Calculated properties

rhombohedral Rh<sub>2</sub>RuAl<sub>4</sub> (space group R3m, #160) by DFT (PBEsol) => formation energy -0.36 eV/atom